Compound  Case  Functional  Remark  Initial-state O 1s binding-energy shift (relative to its element's mean in the defect-free film) [eV]  Initial-state O 1s binding-energy shift (relative to the same atom without the defect) [eV]
amorphous Ga-Zn oxide (Ga:Zn = 1:1)  O atom (of a hydroxyl; neighbours Zn at 1.95 Å (which has 4 O), Zn at 1.95 Å (4 O), Zn at 2.35 Å (4 O); H at 0.970 Å; 0.97 Å from the defect) at interstitial H (charge +1; as a hydroxyl; nearest metals Zn at 2.3 Å, Zn at 2.4 Å, Zn at 2.5 Å, Zn at 2.8 Å and Zn at 3.2 Å)  r2SCAN  not checked against measurements; a learned potential made the glass; without the cell's charged background, about 0.2 eV higher per unit of positive charge; with the core hole its sign may differ  1.03  2.10
amorphous InGaZnO4 (cooled at 270 K/ps)  O atom (bonded to 1 In and 2 Ga; 2.45 Å from the defect) at interstitial H (charge -1; as H on metal; nearest metals Ga at 1.7 Å, In at 2.0 Å, In at 2.7 Å, Ga at 3.1 Å and Ga at 3.1 Å)  r2SCAN  not checked against measurements; a learned potential made the glass; usually not the lowest form at this charge; without the cell's charged background, about 0.2 eV higher per unit of positive charge; with the core hole its sign may differ  -0.05  -0.43
amorphous In-Ga-Zn-O (In:Ga:Zn = 1:3:2)  O atom (bonded to 1 In and 2 Ga; 2.98 Å from the defect) at interstitial H (charge +1; as a hydroxyl; nearest metals Zn at 2.5 Å, In at 2.5 Å, Ga at 2.5 Å, Zn at 2.6 Å and In at 2.7 Å)  r2SCAN  not checked against measurements; a learned potential made the glass; without the cell's charged background, about 0.2 eV higher per unit of positive charge; with the core hole its sign may differ  0.49  0.01
glassy Ga2O3  O atom (bonded to 3 Ga; 3.20 Å from the defect) at an O vacancy (charge 0; the missing O was bonded to 2 Ga; nearest metals Ga at 1.3 Å, Ga at 1.6 Å, Ga at 3.0 Å, Ga at 3.5 Å and Ga at 3.7 Å)  r2SCAN  not checked against measurements; a learned potential made the glass; includes a lasting rearrangement of the glass; with the core hole its sign may differ  -0.23  -0.10
amorphous In-Ga-Zn oxide (In:Ga:Zn = 4:1:1)  O atom (bonded to 3 In and 1 Zn; 3.03 Å from the defect) at an O vacancy (charge +2; the missing O was bonded to 2 In and 2 Zn; nearest metals In at 2.0 Å, Zn at 2.4 Å, In at 2.7 Å, Zn at 2.8 Å and In at 3.4 Å)  r2SCAN  not checked against measurements; a learned potential made the glass; includes a lasting rearrangement of the glass; without the cell's charged background, about 0.2 eV higher per unit of positive charge; with the core hole its sign may differ  0.28  0.15
a-InGaO (In:Ga = 3:1)  O atom (bonded to 1 In and 2 Ga; 3.20 Å from the defect) at an O vacancy (charge 0; the missing O was bonded to 3 In and 1 Ga; nearest metals In at 1.9 Å, In at 2.2 Å, In at 2.5 Å, Ga at 3.1 Å and Ga at 3.5 Å)  r2SCAN  not checked against measurements; a learned potential made the glass; it may ionize in a larger cell; includes a lasting rearrangement of the glass; with the core hole its sign may differ  0.13  0.09
amorphous In-Ga-Zn-O (In:Ga:Zn = 1:1:2)  O atom (bonded to 2 In and 1 Ga; 3.49 Å from the defect) at an O vacancy (charge +2; the missing O was bonded to 1 In and 3 Zn; nearest metals In at 2.1 Å, Zn at 2.3 Å, Zn at 2.5 Å, Zn at 2.8 Å and Ga at 3.4 Å)  r2SCAN  not checked against measurements; a learned potential made the glass; without the cell's charged background, about 0.2 eV higher per unit of positive charge; with the core hole its sign may differ  -0.03  0.05
amorphous In-Ga-Zn-O (In:Ga:Zn = 2:3:1)  O atom (bonded to 2 In and 2 Ga; 3.76 Å from the defect) at an O vacancy holding one H (charge -1; as H on metal; the missing O was bonded to 1 In and 2 Ga; nearest metals Ga at 1.6 Å, Ga at 2.2 Å, In at 2.5 Å, Ga at 2.7 Å and Ga at 3.5 Å)  r2SCAN  not checked against measurements; a learned potential made the glass; it may ionize in a larger cell; metals trap two of the electrons, and in HSE06 such forms are almost never as stable as charge +1; without the cell's charged background, about 0.2 eV higher per unit of positive charge; with the core hole its sign may differ  0.22  -0.20
amorphous In-Ga-Zn-O (In:Ga:Zn = 4:2:3)  O atom (bonded to 1 In and 2 Ga; 3.83 Å from the defect) at an O vacancy holding two H (charge +2; as one H on metal and a hydroxyl; the missing O was bonded to 3 In and 1 Zn; nearest metals In at 2.0 Å, Zn at 2.1 Å, In at 2.3 Å, In at 2.7 Å and Ga at 3.1 Å)  r2SCAN  not checked against measurements; a learned potential made the glass; without the cell's charged background, about 0.2 eV higher per unit of positive charge; with the core hole its sign may differ  0.71  0.35
amorphous In-Ga-Zn-O (In:Ga:Zn = 2:2:1)  O atom (bonded to 3 In and 1 Zn; 3.29 Å from the defect) at interstitial H (charge -1; as a hydroxyl; nearest metals Ga at 2.4 Å, In at 2.6 Å, In at 2.6 Å, In at 2.6 Å and In at 2.9 Å)  r2SCAN  not checked against measurements; a learned potential made the glass; it may ionize in a larger cell; metals trap two of the electrons, and in HSE06 such forms are almost never as stable as charge +1; without the cell's charged background, about 0.2 eV higher per unit of positive charge; with the core hole its sign may differ  -0.50  -0.03
amorphous In-Ga-Zn-O (In:Ga:Zn = 2:1:1)  O atom (bonded to 3 In and 1 Zn; to 3 In and 1 Ga without the defect; 2.46 Å from the defect) at interstitial H (charge -1; as H on metal; nearest metals Ga at 1.5 Å, In at 2.3 Å, In at 2.9 Å, In at 3.1 Å and In at 3.3 Å)  r2SCAN  not checked against measurements; a learned potential made the glass; usually not the lowest form at this charge; includes a lasting rearrangement of the glass; without the cell's charged background, about 0.2 eV higher per unit of positive charge; with the core hole its sign may differ  0.23  0.03
amorphous In-Ga-Zn oxide (In:Ga:Zn = 5:1:6)  O atom (bonded to 2 In, 1 Ga and 1 Zn; 3.20 Å from the defect) at interstitial H (charge -1; as a hydroxyl; nearest metals Zn at 2.3 Å, Zn at 2.4 Å, In at 2.7 Å, In at 2.7 Å and In at 3.1 Å)  r2SCAN  not checked against measurements; a learned potential made the glass; metals trap two of the electrons, and in HSE06 such forms are almost never as stable as charge +1; includes a lasting rearrangement of the glass; without the cell's charged background, about 0.2 eV higher per unit of positive charge; with the core hole its sign may differ  0.30  -0.10
amorphous In-Ga-Zn-O (In:Ga:Zn = 1:2:1)  O atom (bonded to 1 In and 2 Ga; 2.81 Å from the defect) at an O vacancy (charge +2; the missing O was bonded to 2 In and 1 Ga; nearest metals In at 2.4 Å, Ga at 2.6 Å, Ga at 2.8 Å, In at 3.0 Å and Ga at 3.2 Å)  r2SCAN  not checked against measurements; a learned potential made the glass; without the cell's charged background, about 0.2 eV higher per unit of positive charge; with the core hole its sign may differ  0.27  0.37
amorphous In-Ga-Zn-O (In:Ga:Zn = 3:1:2)  O atom (bonded to 1 Ga and 3 Zn; 2.66 Å from the defect) at interstitial H (charge -1; as H on metal; nearest metals Zn at 1.8 Å, In at 1.9 Å, Zn at 2.5 Å, In at 2.7 Å and Ga at 3.3 Å)  r2SCAN  not checked against measurements; a learned potential made the glass; usually not the lowest form at this charge; includes a lasting rearrangement of the glass; without the cell's charged background, about 0.2 eV higher per unit of positive charge; with the core hole its sign may differ  -0.50  0.18